DFT results

3R-tantalum(IV) selenide, Ta-site Bi (Bi$_{Ta}$), 11.1% Bi doping | MS-PBEl | N(E) within ~0.4 eV of E$_{F}$: 0.536 states/eV per atom
CuSbAs2 (I-42d), Bi substituting for Sb, 1 in 8 | PBEsol | N(E) within ~0.4 eV of E$_{F}$: 0.268 states/eV per atom
PtIn2 (Fm-3m), Na substituting for Pt, 1 in 8 | PBEsol | N(E) within ~0.4 eV of E$_{F}$: 0.403 states/eV per atom
Ba$_{2}$NiSi$_{3}$ (P$\bar{6}$2m), Si-site Ga (Ga$_{Si}$) (site 1 of 2), 1 out of 18 | HSE06 | N(E) within ~0.4 eV of E$_{F}$: 0.281 states/eV per atom
InAu$_{2}$Sb (Pm) | v2-sregTM | N(E) within ~0.4 eV of E$_{F}$: 0.402 states/eV per atom
Mg$_{6}$Pd$_{5}$Sn (C2/m) | rev-vdW-DF2 | N(E) within ~0.4 eV of E$_{F}$: 0.353 states/eV per atom
Sc$_{2}$Co$_{12}$P$_{7}$ (P$\bar{6}$), neutral missing Sc atom (v$_{Sc}$) (12-fold site), 42-atom simulation cell | r2SCAN (remark: doubtful: the average over energy may be far from the value at the Fermi level itself, and can even change the other way) | N(E) within ~0.4 eV of E$_{F}$: 0.501 states/eV per atom | spin polarisation in the vicinity of the Fermi level: 10.21 %
Ta$_{2}$NbWSe$_{8}$ (Pmm2) | rVV10 | N(E) within ~0.4 eV of E$_{F}$: 0.613 states/eV per atom
W2Ir3Zn (P4/mmm), Ga substituting for Zn, 1 in 4 | PBEsol | N(E) within ~0.4 eV of E$_{F}$: 0.433 states/eV per atom
Ca$_{3}$LaAu$_{4}$ (Im$\bar{3}$m), neutral missing Au atom (v$_{Au}$), 32-atom simulation cell | r2SCAN-L | N(E) within ~0.4 eV of E$_{F}$: 0.702 states/eV per atom
CrNi$_{5}$ (P$\bar{6}$2m) | r2SCAN | N(E) within ~0.4 eV of E$_{F}$: 1.200 states/eV per atom | spin polarisation in the vicinity of the Fermi level: -20.65 % | highest spin moment of any atom: 2.465 Bohr magnetons
Ca4SnP (P4/mmm), neutral P vacancy, 24-atom cell | r2SCAN+SOC | N(E) within ~0.4 eV of E$_{F}$: 0.420 states/eV per atom
Si$_{3}$GeSn$_{2}$ (P3m1), neutral Si antisite on the Sn site (Si$_{Sn}$) (site 4 of 4), 36-atom simulation cell | HSE06 | N(E) within ~0.4 eV of E$_{F}$: 0.137 states/eV per atom
Ba$_{2}$AuIn$_{4}$Ge$_{3}$ (P$\bar{4}$m2) | vdW-DF3-opt2 | N(E) within ~0.4 eV of E$_{F}$: 0.407 states/eV per atom
bcc elemental iron (Im$\bar{3}$m), Ge substitutional (Ge$_{Fe}$), 1 out of 32 | r2SCAN | N(E) within ~0.4 eV of E$_{F}$: 0.715 states/eV per atom | spin polarisation in the vicinity of the Fermi level: -33.46 % | total spin magnetic moment of the cell: 77.82 Bohr magnetons | highest spin moment of any atom: 2.620 Bohr magnetons
La4As2TeS (Imma), neutral La vacancy (next to 3 As, 1 S and 2 Te), 32-atom cell | AM05 | N(E) within ~0.4 eV of E$_{F}$: 0.340 states/eV per atom
SrCaGa$_{4}$ (F$\bar{4}$3m) | HSE06 | N(E) within ~0.4 eV of E$_{F}$: 0.395 states/eV per atom
ZrMo2ReS8 (Pmm2, No. 25) | LDA | N(E) within ~0.4 eV of E$_{F}$: 0.446 states/eV per atom
HfCoZn (P2$_{1}$/m) | PBEsol | N(E) within ~0.4 eV of E$_{F}$: 0.565 states/eV per atom
Nb4AlGeC2 (P-6m2), neutral Nb-on-Ge antisite, 32-atom cell | HSE06 | N(E) within ~0.4 eV of E$_{F}$: 0.312 states/eV per atom
Ca$_{5}$Mg (P4/mmm), neutral missing Ca atom (v$_{Ca}$) (site 3 of 3), 24-atom simulation cell | PBEsol | N(E) within ~0.4 eV of E$_{F}$: 1.154 states/eV per atom
MnIr$_{3}$ (P$\bar{6}$m2), Mn-site Mo (Mo$_{Mn}$), 1 out of 9 | r2SCAN | N(E) within ~0.4 eV of E$_{F}$: 0.900 states/eV per atom
TiAs2-type hafnium diantimonide | HSE06 | N(E) within ~0.4 eV of E$_{F}$: 0.214 states/eV per atom
MoCu$_{3}$RuNi$_{3}$ (Pmm2) | r2SCAN+rVV10 | N(E) within ~0.4 eV of E$_{F}$: 1.072 states/eV per atom | ΔE$_{mix}$ vs. Pmm2 MoRu$_{4}$Ni$_{3}$ and Pmm2 MoCu$_{4}$Ni$_{3}$: 75.92 meV per atom
SrNi$_{2}$Si$_{2}$N (I4/mmm) | HSE06 | N(E) within ~0.4 eV of E$_{F}$: 0.255 states/eV per atom
Sc$_{6}$ZrSe$_{8}$ (I4/mmm) | LDA | N(E) within ~0.4 eV of E$_{F}$: 0.590 states/eV per atom
Pd$_{2}$AuIn (P4/mmm), neutral missing Au atom (v$_{Au}$), 32-atom simulation cell | r2SCAN+SOC | N(E) within ~0.4 eV of E$_{F}$: 0.246 states/eV per atom
Ca$_{3}$CoIn$_{3}$Sn$_{2}$ (P$\bar{6}$2m), neutral In antisite on the Ca site (In$_{Ca}$), 27-atom simulation cell | r2SCAN | N(E) within ~0.4 eV of E$_{F}$: 0.319 states/eV per atom
KNa$_{2}$CrO$_{4}$ (I$\bar{4}$2m), K-site Ba (Ba$_{K}$), 1 out of 4 | PBEsol | N(E) within ~0.4 eV of E$_{F}$: 0.327 states/eV per atom | spin polarisation in the vicinity of the Fermi level: 99.82 % | total spin magnetic moment of the cell: 5 Bohr magnetons | highest spin moment of any atom: 0.969 Bohr magnetons
ZrZn$_{3}$ (P6$_{3}$/mmc), Zr-site Sc (Sc$_{Zr}$), 1 out of 6 | EV93 | N(E) within ~0.4 eV of E$_{F}$: 0.406 states/eV per atom
Pd$_{3}$PtSn$_{8}$ (Pm$\bar{3}$m) | LDA (remark: doubtful) | N(E) within ~0.4 eV of E$_{F}$: 0.411 states/eV per atom
Ti$_{4}$GaSiC$_{2}$ (P$\bar{6}$m2), neutral Ti antisite on the Ga site (Ti$_{Ga}$), 32-atom simulation cell | LDA | N(E) within ~0.4 eV of E$_{F}$: 0.505 states/eV per atom